Calculated properties

At the HSE06@PBE level, the (110) surface of Cs2HgO2 (I4/mmm) (6.4 Å film) shows an electron affinity of 1.2 eV. According to DFT (PBEsol), neutral Sn on the Si site (site 1 of 4) in Sn2Si4C3Ge3 (P3m1) (36-atom supercell, referenced to the pure elements) has an E_form of 0.9 eV. According to PET-OMAD-S (machine-learned potential), Al2ScGaB2N6 (Cm) has a largest normal-mode wavenumber at the simulation cell's Brillouin-zone center of 1324 1/cm. At the DFT (PBEsol) level, Cd3S2Se (Imm2) shows a calculated minimum direct energy gap of 0.731 eV. At the DFT (PBEsol) level, MoWTaN3 (P3m1) shows an a-axis lattice constant of 2.880 Å and a c lattice constant of 8.553 Å. At the DFT (PBE) level, the (100) surface of GeSiO4 (Pmn21) (5.6 Å film) shows an ionisation energy of 7.7 eV. According to SevenNet-l3i5+D3(BJ) (machine-learned potential), P substituting for Se (next to 3 Mo) in Mo3WS4Se4 (R3m) (1 in 8) has a substitutional energy of 0.6 eV. At the DFT (PBEsol) level, CuNb (P6_3/mmc) shows an atomic volume of 16 Å³/atom. At the PW91 level, the (11-20) facet of θ-tantalum mononitride (P-6m2) (7.3 Å thick layer) shows a DOS near EF (about ±0.2 eV) of 0.528 states/eV per atom. According to rev-vdW-DF2, an ultrathin sheet of GeBiSbTe4 (R3m) (1 ML) (remark: doubtful) has an electron affinity of 5.0 eV. At the PET-MAD-S 1.6 (machine-learned potential) level, IrRu (P-6m2) shows an atomic volume of 14 Å³/atom. According to DFT (PBEsol), the (010) facet of Zr2Hf3C5 (Immm) (9.3 Å thick layer) has a DOS near EF (about ±0.2 eV) of 0.160 states/eV per atom. According to RPBE, a neutral S-site vacancy (next to 1 Hg and 3 Zn) in ZnHgS2 (P6_3mc) (32-atom supercell, referenced to the pure elements) (remark: doubtful: it includes the strain energy of another functional's geometry) has an E_form of 1.7 eV. According to GFN1-xTB (tight binding), B on the C site in Ge7C (P-3m1) (25% B-doped) has a DOS near EF (about ±0.4 eV) of 0.185 states/eV per atom. Experiment gives ZrO2 (monoclinic, P21/c) a mean surface energy of 1.9 J/m² (surface enthalpy, derived from calorimetric data). According to DFT (PBEsol), the (100) facet of monoclinic zirconium oxide (15.2 Å thick layer) has a γ_surf of 1.6 J m⁻². According to HSE06@PBE, a neutral S-site vacancy (4-fold site) in HfGeZr2S8 (P-42m) (periodic cell with 24 atoms) has a calculated largest energy gap near the Fermi level of 1.998 eV and a calculated electronic gap between occupied and empty levels of 1.998 eV. According to DFT (PBE), the (11-20) facet of In2NP (P3m1) (3.9 Å thick layer) has an ionisation energy of 5.3 eV. At the DFT (PBEsol) level, a (110) surface slab of cobalt disilicide (thickness of about 8 Å, with substitution of the outermost Si by W) shows a magnetization M of 0.2 μB/atom. At the DFT (PBEsol) level, CrAsBr (R3m) shows an a-axis lattice constant of 7.091 Å and a c lattice constant of 17.05 Å. According to DFT (r2SCAN), Al substituting for Cd in CdMnTi2O6 (Pc) (1 in 4) (remark: not the ground state; doubtful: the moment doesn't fit the electron count, so bands are partly filled on this k-mesh) has a net spin magnetization integrated over the cell of 20.55 Bohr magnetons and a max. atomic spin moment ms of 4.060 Bohr magnetons. According to PET-OMat-S (machine-learned potential), Si on the As site in zinc-blende aluminum arsenide (1 of 16 replaced) has a substitutional energy of 1.8 eV. At the PET-OMat-S (machine-learned potential) level, neutral Se on the S site (next to 2 Mg and 4 Pb) in Pb2Mg2SSe3 (P1) (32-atom supercell, referenced to the pure elements) shows an E_form of 0.1 eV. According to DFT (r2SCAN), Nb on the Ta site (site 1 of 2) in Ta2LuYO8 (C2) (1 of 4 replaced) has an a-axis lattice constant of 6.984 Å, a b of 10.91 Å, a c lattice constant of 5.058 Å, an average bond length at the dopant site (4 nearest neighbors) of 1.895 Å and a relative change in volume per atom of 0.001 %. At the DFT (PBE) level, Li4PbSe2I2 (P4/mmm) shows a shear modulus (VRH average) of 11.22 GPa, a VRH Young's modulus of 28.90 GPa, a C11 of 40.73 GPa and a C12 of 17.36 GPa. At the DFT (LDA) level, the (11-20) facet of hexagonal molybdenum phosphide (11.3 Å thick layer) (remark: doubtful: it includes the strain energy of another functional's geometry) shows a γ_surf of 2.9 J m⁻². According to DFT (r2SCAN), an ultrathin sheet of PtHfSSe3 (Cm) (1 ML) (remark: doubtful) has an electron affinity of 4.9 eV. According to hybrid DFT (HSE06), the (11-20) facet of AlGaPSb (P3m1) (4.1 Å thick layer) has an ionisation energy of 5.9 eV. At the DFT (PBEsol) level, the (100) facet of Pb4S2SeTe (C2/m) (14.1 Å thick layer) shows an ionisation energy of 5.3 eV. According to DFT (PBEsol), corundum-type Ti2O3 (R-3c) (remark: doubtful) has a DOS near EF (about ±0.2 eV) of 0.412 states/eV per atom. According to hybrid DFT (HSE06), Mg on the Na site (site 1 of 3) in Na4Cl3Br (Immm) (biaxial ε∥ = -0.75% on (100), 25% Mg) (remark: doubtful) has a net spin magnetization integrated over the cell of 0.110 Bohr magnetons and a max. atomic spin moment ms of 0.024 Bohr magnetons. At the DFT (PBEsol) level, the (001) facet of TiHf2N3 (Immm) (4.7 Å thick layer) shows a mean NN distance of 2.141 Å, a separation of the film's two opposite outermost atomic planes of 2.934 Å and a shortest interatomic distance of 2.139 Å. At the HSEsol level, the (010) surface of Zn5S3SeTe (Imm2) (5.9 Å film) shows an electron affinity of 3.4 eV.